Simulation summary

| formula | symmetry | case | theory | remark | interaction energy of the pair (negative for attraction) [eV] |
|---|---|---|---|---|---|
| Bi6O3GeS5 | Cm, monoclinic | widely separated impurity pair | BEEF-vdW | doubtful: it includes the strain energy of another functional's geometry | -0.850 |
| Cr7Co | P4/mmm | middle pair | DFT (r2SCAN) | doubtful: the cells may be in different spin or electronic states, so their differences needn't come from the stated change | 4.133 |
| PdSi7O16 | P1, triclinic | intermediate pair | DFT (LDA) | doubtful: it includes the strain energy of another functional's geometry | 0.033 |
| Na6P2SbSe7 | Cm, monoclinic | dopants close together | HSE12s | doubtful: it includes the strain energy of another functional's geometry | -1.350 |
| Na3Ag3Mn3Te5S | P31m, trigonal | intermediate pair | PET-OMat-S (machine-learned potential) | not the ground state | -0.069 |
| Y12Pb2As7Sb7 | R-3, rhombohedral | widely separated impurity pair | OFR2 | doubtful: it includes the strain energy of another functional's geometry | 0.025 |
| In2Ga13Al9N15P9 | P31m, trigonal | dopants close together | hybrid DFT (HSE06) | doubtful: it includes the strain energy of another functional's geometry | -0.083 |
| K8Au2TeCl5 | Cmmm | far pair | DFT (LDA) | doubtful: it includes the strain energy of another functional's geometry | 0.020 |
| Ga9TeSe5S3 | P31m, trigonal | intermediate pair | BEEF-vdW | doubtful: it includes the strain energy of another functional's geometry | -0.067 |
| TaMo3Se7Cl | Amm2, orthorhombic | dopants close together | MS0 | doubtful: it includes the strain energy of another functional's geometry | 0.209 |
| Cs3Y3Zn3BiSe8 | Cm, monoclinic | intermediate pair | DFT-PBEsol | doubtful | -0.197 |
| CoRh7Al8 | Cmmm, orthorhombic | intermediate pair | MACE-MPA-0 (machine-learned potential) | - | 0.000 |
| Zr2Rh25 | Immm, orthorhombic | dopants close together | DFT (LDA) | doubtful: it includes the strain energy of another functional's geometry | 0.382 |
| Mg2Nb16C9 | C2/m | close pair | r2SCAN+rVV10 | doubtful | -0.460 |
| ZrRu17 | C2/m | middle pair | GFN1-xTB (tight binding) | - | -0.323 |
| Sr4Mg2In6Al7Cd | C2, monoclinic | dopants close together | DFT (r2SCAN) | doubtful | 0.127 |
| Ba4Sr2O5N | C2/c, monoclinic | widely separated impurity pair | B3LYP | doubtful: it includes the strain energy of another functional's geometry | -0.051 |
| Pd9Te16N2 | P1, triclinic | intermediate pair | rev-vdW-DF2 | doubtful: it includes the strain energy of another functional's geometry | -0.046 |
| Cu4Zn2Sn2CSe7 | Cm | middle pair | DFT-PBEsol | - | 0.088 |
| Ag3CdBi8S15 | Cm, monoclinic | widely separated impurity pair | CHGNet 0.3.0 (machine-learned potential) | - | 0.016 |
| Fe8NiGa3 | C2 | far pair | DFT (r2SCAN) | doubtful: the cells may differ in a second way, such as a distortion that only some of them made, so their differences needn't come from the stated change | 0.031 |
| Y8SbB18 | C2/c, monoclinic | widely separated impurity pair | DFT (r2SCAN) | doubtful | 0.267 |
| La3Ni3Au3Sn5Sb | P2 | far pair | PET-OMat-S (machine-learned potential) | - | 0.007 |
| Sr5LuO12 | Pm, monoclinic | widely separated impurity pair | SevenNet-l3i5 (machine-learned potential) | doubtful: the cells may differ in a second way, such as a distortion that only some of them made, so their differences needn't come from the stated change | -0.495 |